Simulation summary

Crystal, System, Theory, Remark, Transition level above valence band (+2/+1) [eV], Transition level below conduction band (+2/+1) [eV], Transition level above valence band (+1/0) [eV], Transition level below conduction band (+1/0) [eV]
Zn₂SiO₄ phase II, Znᵢ defect, DFT-HSE06, further charges may be stable, 3.93, 0.80, 4.22, 0.52